compound  space group  case  theory  remark  result
hydroxylated (001) surface of monoclinic HfO$_2$ with 7.6 bridging OH groups per nm²  -  surface O atom (bonded to H and 2 Hf, and to Si of the adsorbate; 0.2 Å above the adsorbate-free surface's top heavy atom) beside the adsorbed product of the step O-H* + Si2Cl6 → O-Si(SiCl3)Cl2* + HCl (SiCl3 = trichlorosilyl), coverage 0.95 per nm²  r²SCAN on r²SCAN+rVV10 geometries  the product may have lower forms  atoms-in-molecules (AIM) charge on O in the ground state -1.42 e; net Bader charge of the core-ionized oxygen atom, core-hole charge included -0.89 e
cubic Sc2O3  Ia-3  vacancy of Sc next to interstitial H, charge 0, on the Sc site with 6 O at 2.08 to 2.16 Å  r2SCAN  -  Bader atomic charge at a single O site (distance to defect centre: 1.5 Å) -1.41 e; Bader atomic charge at a single O site (distance to defect centre: 1.9 Å) -1.34 e; 3-atom average of the O net atomic charge (Bader) at 2.6 Å from the defect center -1.32 e; Bader atomic charge at a single Sc site (distance to defect centre: 3.0 Å) 2.07 e; 2-atom average of the Sc net atomic charge (Bader) at 3.2 Å from the defect center 2.08 e; Bader atomic charge at a single O site (distance to defect centre: 3.4 Å) -0.75 e
p(2×2)-O/Ir(111) (0.25 ML, fcc hollow)  -  surface O atom (bonded to Ir, and to Nb of the adsorbate; 0.7 Å above the adsorbate-free surface's top heavy atom) beside intact adsorbed NbCl5, coverage 0.98 per nm²  r²SCAN on r²SCAN+rVV10 geometries  partly dissociated, with a bond stretched by over 18%; at best metastable, as a reacted form is lower; a bond of the surface opens  atoms-in-molecules (AIM) charge on O in the ground state -0.95 e; net Bader charge of the core-ionized oxygen atom, core-hole charge included -0.66 e
alpha-aluminium oxide  R$\bar{3}$c  nitrogen–zirconium complex (N$_\text{O}$–Zr$_\text{Al}$), charge 0  r2SCAN  -  Bader atomic charge at a single O site (distance to defect centre: 2.7 Å) -1.68 e; Bader atomic charge at a single O site (distance to defect centre: 2.9 Å) -1.68 e; Bader atomic charge at a single O site (distance to defect centre: 3.0 Å) -1.68 e; Bader atomic charge at a single O site (distance to defect centre: 3.1 Å) -1.62 e; Bader atomic charge at a single O site (distance to defect centre: 3.3 Å) -1.67 e; Bader atomic charge at a single O site (distance to defect centre: 3.4 Å) -1.67 e
cubic yttrium(III) oxide  Ia$\bar{3}$  fluorine–zirconium complex (F$_\text{O}$–Zr$_\text{Y}$), charge 0, on the Y site with 6 O at 2.25 to 2.33 Å  r2SCAN  -  Bader atomic charge at a single O site (distance to defect centre: 3.2 Å) -1.43 e; Bader atomic charge at a single Y site (distance to defect centre: 3.3 Å) 2.20 e; Bader atomic charge at a single O site (distance to defect centre: 3.4 Å) -1.47 e; Bader atomic charge at a single O site (distance to defect centre: 3.5 Å) -1.47 e; 2-atom average of the O net atomic charge (Bader) at 3.7 Å from the defect center -1.47 e; Bader atomic charge at a single O site (distance to defect centre: 4.5 Å) -1.46 e
Si$_3$N$_4$(0001) (β phase, NH$_2$: 6.0 nm⁻², NH: 6.0 nm⁻²)  -  O atom (in a molecule with no bond to the surface; bonded to C and Si; one of 4 alike) of intact adsorbed Si(OEt)4, coverage 0.67 per nm²  r²SCAN on r²SCAN+rVV10 geometries  -  atoms-in-molecules (AIM) charge on O in the ground state -1.40 e; net Bader charge of the core-ionized oxygen atom, core-hole charge included -0.78 e; Bader electrons gained by the adsorbate upon core-hole creation (overestimates the charge transfer) 0.05; range of initial-state O 1s core-level shifts among like atoms (max − min) 0.21 eV
(10$\bar{1}$0)-oriented GaN whose outermost Ga atoms each carry one OH and whose outermost N atoms each carry one H  -  surface O atom (bonded to Ga, and to Hf of the adsorbate; accepting an H bond from N; 0.1 Å below the adsorbate-free surface's top heavy atom) beside reacted Hf(NMe2)4 (split into C6H18HfN3 (on O) and C2H7N (with H from the slab, with no bond to the surface)), coverage 1.01 per nm²  r²SCAN on r²SCAN+rVV10 geometries  other products may be lower  atoms-in-molecules (AIM) charge on O in the ground state -1.28 e; net Bader charge of the core-ionized oxygen atom, core-hole charge included -0.77 e
bare hexagonal La2O3(0001)  -  surface O atom (bonded to 2 La, and to C of the adsorbate; 0.9 Å above the adsorbate-free surface's top heavy atom) beside intact adsorbed HCOOH, coverage 0.83 per nm²  r²SCAN on r²SCAN+rVV10 geometries  at best metastable, as a reacted form is lower; a bond of the surface opens; a little less sure, as it converged slowly  net Bader charge of the core-ionized oxygen atom, core-hole charge included -0.76 e
2H-molybdenum(IV) sulfide  P6$_3$/mmc  fluorine–oxygen complex (F$_\text{S}$–O$_\text{S}$), 2H polytype, at the measured lattice, charge -1, atom: O with 3 Mo at 1.99 to 2.06 Å and 1 F at 2.55 Å, part of the defect  r2SCAN  -  QTAIM atomic charge of O in the ground state -1.07 e
HfSiO4  I41/amd  Bi on Hf's site, charge +1  r2SCAN  -  4-atom average of the O net atomic charge (Bader) at 2.1 Å from the defect center -1.38 e; 4-atom average of the O net atomic charge (Bader) at 2.3 Å from the defect center -1.42 e; 2-atom average of the Si net atomic charge (Bader) at 3.0 Å from the defect center 3.19 e; 4-atom average of the Si net atomic charge (Bader) at 3.6 Å from the defect center 3.19 e; Bader atomic charge at a single Hf site (distance to defect centre: 3.7 Å) 2.74 e
baddeleyite (zirconium oxide)  -  gallium–fluorine complex (Ga$_\text{Zr}$–F$_\text{i}$), charge 0, on the O site with 3 Zr at 2.05 to 2.16 Å  r2SCAN  -  2-atom average of the O net atomic charge (Bader) at 2.9 Å from the defect center -1.31 e; Bader atomic charge at a single O site (distance to defect centre: 3.1 Å) -0.75 e; net Bader charge of one oxygen atom located 3.2 Å from the center of the defect, for the lower-valued of 2 kinds of site there -1.35 e; q$_{Bader}$(O) for one atom 3.2 Å from the defect center (higher of 2 distinct values at this distance) -1.29 e; Bader atomic charge at a single O site (distance to defect centre: 3.5 Å) -1.36 e; Bader atomic charge at a single O site (distance to defect centre: 3.8 Å) -1.34 e
magnesia (MgO)  Fm$\bar{3}$m  boron–fluorine complex (B$_\text{Mg}$–F$_\text{O}$), charge 0, atom: O with 1 B at 1.46 Å and 5 Mg at 2.06 to 2.33 Å, 1.5 Å from the defect  r2SCAN  -  QTAIM atomic charge of O in the ground state -1.69 e; defect-induced change in the Bader charge on oxygen -0.02 e
fluorinated hexagonal (wurtzite) ZnO(10$\bar{1}$0) with a surface F density of 11.9 nm⁻²  -  surface O atom (bonded to 4 Zn; 1.6 Å below the adsorbate-free surface's top heavy atom) beside intact adsorbed EtSH, coverage 0.75 per nm²  r²SCAN on r²SCAN+rVV10 geometries  the surface is metastable, as it has a lower form; a bond of the surface opens  atoms-in-molecules (AIM) charge on O in the ground state -1.23 e; net Bader charge of the core-ionized oxygen atom, core-hole charge included -0.78 e
beta-gallia  -  fluorine–lithium complex (F$_\text{O}$–Li$_\text{Ga}$), charge -1, on the O site with 3 Ga at 1.84 to 1.94 Å and the Ga site with 4 O at 1.84 to 1.87 Å  r2SCAN  -  Bader atomic charge at a single O site (distance to defect centre: 3.5 Å) -1.31 e; 2-atom average of the O net atomic charge (Bader) at 3.6 Å from the defect center -1.31 e; 2-atom average of the Ga net atomic charge (Bader) at 3.7 Å from the defect center 1.98 e; Bader atomic charge at a single Ga site (distance to defect centre: 4.0 Å) 1.99 e
clean In$_2$O$_3$(111) (bixbyite, space group Ia-3)  -  surface O atom (bonded to 3 In, and to Zr of the adsorbate; 0.2 Å below the adsorbate-free surface's top heavy atom; one of 3 alike) beside reacted ZrCl4 (split into Cl3Zr (on In and O) and Cl (on In)), coverage 0.56 per nm²  r²SCAN on r²SCAN+rVV10 geometries  other products may be lower  atoms-in-molecules (AIM) charge on O in the ground state -1.28 e; net Bader charge of the core-ionized oxygen atom, core-hole charge included -0.82 e; range of initial-state O 1s core-level shifts among like atoms (max − min) 0.19 eV
adsorbate-free Al(111)  -  O atom (in C5H7CuO2; bonded to C, and to Al of the surface) of the adsorbed product of the step Cu(acac)2 → Cu(acac)* + acac*, coverage 0.91 per nm²  r²SCAN on r²SCAN+rVV10 geometries  the product may have lower forms  atoms-in-molecules (AIM) charge on O in the ground state -1.39 e; net Bader charge of the core-ionized oxygen atom, core-hole charge included -0.85 e; Bader electrons gained by the adsorbate upon core-hole creation (overestimates the charge transfer) 0.74